Computed values

At the PBEsol+SOC level, Au substituting for Co in Ta3Co (Pm-3n) (1 in 8) shows a N(E) within ~0.4 eV of E_F of 0.854 states/eV per atom.
At the SevenNet-l3i5 (machine-learned potential) level, WCrVMnO8 (No. 35) shows a cell volume per atom of 11.0 Å³/atom.
At the MS0 level, the Ag2Au(100) surface (No. 71) (8.5 Å film) (remark: doubtful: it includes the strain energy of another functional's geometry) shows a specific surface energy of 1.09 J/m2.
At the r2SCAN+SOC level, PdAg4Sn (C2/m) (remark: doubtful: it includes the strain energy of another functional's geometry) shows an enthalpy of formation of -0.07 eV/atom.
At the PBEsol level, Sc4C2SbTe (No. 187) shows a lowest zone-centre optic mode frequency (negative when imaginary) of 65.90 cm^-1.
At the r2SCAN+rVV10 level, SrZrAs2O8 (C2/m) (remark: doubtful) shows a directionally averaged hole effective mass (harmonic mean) of 4.390 m_0.
At the TASK level, the CoLa2Ba(10-10) surface (No. 164) (10.5 Å film) shows a N(E) within ~0.2 eV of E_F of 0.975 states/eV per atom.
At the HSEsol level, the ordered Ta0.8Nb0.2Mo(110) surface (No. 123) (9.0 Å film) (remark: doubtful: it includes the strain energy of another functional's geometry) shows a specific surface energy of 3.14 J/m2.
According to PET-OMat-S (machine-learned potential), Li substituting for Ag (site 13 of 17) in Ag17Cu3 (P1) (1 in 34) has a substitution energy of -0.66 eV.
At the SCAN+rVV10 level, LiBiF4 (I41/a) shows a calculated smallest direct gap of 5.448 eV.
At the WC level, the V_O^{0} defect (next to 1 Cu and 1 Ru) in Cu2RuBa3O9 (No. 164) (30-atom cell) shows a N(E) within ~0.4 eV of E_F of 0.462 states/eV per atom, a spin polarization ratio near the Fermi energy of 37.62 %, a net spin magnetic moment per cell of 3.613 μ_B and a largest on-site spin moment of 1.177 μ_B.
According to HSE06, the Bi2Se2Te(100) surface (No. 71) (10.6 Å film) has a valence band maximum below the vacuum level of 5.32 eV.